First-principles data

HSE06 gives MgPb2Cs3F9 (space group P-3m1, trigonal) a computed direct band gap of 5.79 eV, a computed fundamental gap including spin–orbit effects of 4.50 eV and a computed minimum direct band gap with spin-orbit coupling of 4.80 eV.
r²SCAN gives Ta4BaO11 (space group P6_322, hexagonal) a computed direct band gap of 4.10 eV and a computed fundamental gap including spin–orbit effects of 3.77 eV.
r2SCAN+rVV10 predicts that Pt3NiO8 (space group R-3m, rhombohedral) has a computed direct band gap of 0.83 eV and a computed fundamental gap including spin–orbit effects of 0.80 eV.
HSE06 gives Rb3NpO4(OH)2·3H2O (space group C2/c, monoclinic) a computed direct band gap of 3.83 eV, a computed fundamental gap including spin–orbit effects of 3.41 eV and a computed minimum direct band gap with spin-orbit coupling of 3.41 eV.
HSE06 gives SnCd3Rb2P4 (space group Cm, monoclinic) a computed direct band gap of 0.12 eV, a computed fundamental gap including spin–orbit effects of 0.12 eV and a computed minimum direct band gap with spin-orbit coupling of 0.12 eV.
GW (G0W0@r2SCAN) predicts that Ba2SeS (space group R-3m, rhombohedral) has a computed direct band gap of 3.87 eV, a quasiparticle residue at the top of the valence band of 0.78, a Z factor at the conduction band edge of 0.82, a computed fundamental gap including spin–orbit effects of 3.56 eV and a computed minimum direct band gap with spin-orbit coupling of 3.76 eV.
HSE06 gives SmYO4 (space group Cm, monoclinic) (remark: 4f levels left out) a computed direct band gap of 5.75 eV.
HSE06 gives RbAtF (space group I4/mmm, tetragonal) a computed direct band gap of 1.92 eV, a computed fundamental gap including spin–orbit effects of 1.21 eV and a computed minimum direct band gap with spin-orbit coupling of 1.21 eV.